Computed values

crystal & symmetry & case & method & remark & result \\
\hline
Ba2 Ga1 S5 Y1 & P-1, no. 2 & neutral Y-site vacancy (V(Y)), Y-rich regime & r2SCAN+rVV10 & - & formation energy 8.75 eV \\
pyrite-type SnO2 & Pa-3 & V on Sn's site & r2SCAN with HSE06 band edges & further charges may be stable & transition level above valence band (+1/0) 1.64 eV; transition level below conduction band (+1/0) 0.93 eV \\
N4 Si1 Ti6 & Cmcm, no. 63 & (010) face, terminated by 2 Ti, with Si beneath & r2SCAN & - & outer atoms move out from slab middle (Ti) -0.22 Å \\
breyite (calcium metasilicate) & - & Ca self-interstitial (Ca(i)) & r2SCAN with HSE06 band edges & further charges may be stable & zero phonon line (hole capture at charge +1) 4.85 eV; relaxation energy (hole capture at charge +1) 1.15 eV; mean phonon energy (hole capture at charge +1) 55 meV; classical barrier to nonradiative capture (hole capture at charge +1) 2.97 eV; emission peak if radiative (hole capture at charge +1) 3.70 eV; emission width at 300 K (hole capture at charge +1) 0.67 eV \\